Calculations on HfO₂ in the tetragonal P42/nmc structure with Sc replacing 12.5% of the cations, charge-balanced by vacancies on 3.12% of the O sites (clamped to the polar phase's (001) plane at 0% biaxial strain, in its own lowest orientation, one quasi-random Hf28Sc4O62 cell) with r2SCAN+rVV10 (remark: the tetragonal cell is distorted, and is tetragonal only on average) yield a volume per cation site of 33.09 Å³ and a mean in-plane stress (positive if tensile) of 0.6 GPa.

Calculations on w-GaN:Cr with Cr at 8.33% of cation sites (stress-free, one quasi-random Ga44Cr4N48 cell) with r2SCAN+rVV10 yield a volume per cation site of 22.70 Å³, a c/a ratio of 1.625, a mean internal parameter u of 0.3770 and a net spin moment of the cell (from a start with parallel spins) of 12 μB.

With r2SCAN+rVV10, we obtain for Zn₀.₆₇Mg₀.₃₃O in the flat-layer P6_3/mmc-type hexagonal structure (planarity imposed), 16.7% of cation sites occupied by Ca (stress-free, one quasi-random Zn24Mg16Ca8O48 cell) a volume per cation site of 23.70 Å³ and a c/a ratio of 1.247.

With r2SCAN+rVV10, we obtain for zb-AlN with 4.17% P on the anion sublattice (stress-free, Al48P2N46 cell) a volume per cation site of 21.44 Å³.

Calculations on the tetragonal P42/nmc phase of ZrO₂ with sulfur on 1.56% of the anion sites (stress-free, Zr32O63S cell) with r2SCAN+rVV10 yield a volume per cation site of 34.26 Å³.

With r2SCAN+rVV10, we obtain for polar orthorhombic (Pca21) ZrO2 with La on 6.25% of the cation sites and Cl on 3.12% of the anion sites (stress-free, one quasi-random Zr30La2O62Cl2 cell) a volume per cation site of 35.19 Å³ and a mean polar displacement of the anions from their fluorite sites of 0.304 Å.

With r2SCAN+rVV10, we obtain for lanthanum-doped HfO₂, antipolar orthorhombic phase (Pbca), 6.25% of cation sites doped, 1.56% of oxygen sites vacant as compensation (clamped to the polar phase's (001) plane at +1% biaxial strain, in its own lowest orientation, one quasi-random Hf30La2O63 cell) a volume per cation site of 33.78 Å³ and a mean in-plane stress (positive if tensile) of 2.7 GPa.

Calculations on polar orthorhombic (Pca21) Hf0.5Zr0.5O2 with Ba on 6.25% of the cation sites and compensating vacancies on 3.12% of the O sites ((001) film at 0% biaxial strain, one quasi-random Hf15Zr15Ba2O62 cell) with r2SCAN+rVV10 yield a volume per cation site of 34.15 Å³, a mean polar displacement of the anions from their fluorite sites of 0.295 Å and a mean in-plane stress (positive if tensile) of 0.0 GPa.

With r2SCAN+rVV10, we obtain for Ga/Lu co-doped rocksalt AlN with 4.17% Ga and 4.17% Lu on the cation sites (stress-free, one quasi-random Al44Ga2Lu2N48 cell) a volume per cation site of 17.01 Å³.

Calculations on wurtzite ZnO with Na on 8.33% of the cation sites and Ga on 8.33% of the cation sites (stress-free, one quasi-random Zn40Na4Ga4O48 cell, lowest unconstrained path found for polarization reversal in 48 formula units) with r2SCAN+rVV10 yield a volume per cation site (at the transition state) of 24.18 Å³, a c/a ratio (at the transition state) of 1.583 and a calculated band gap (at the transition state) of 1.1 eV.

With r2SCAN+rVV10, we obtain for calcium-doped zinc blende ZnS, 25 at.% on the cation sublattice (stress-free, one quasi-random Zn36Ca12S48 cell) a volume per cation site of 42.82 Å³.

With r2SCAN+rVV10, we obtain for zincblende Zn₀.₆₇Mg₀.₃₃O with 4.17% Ti and 4.17% charge-compensating vacancies on the cation sublattice (stress-free, one quasi-random Zn28Mg16Ti2O48 cell) a volume per cation site of 23.64 Å³.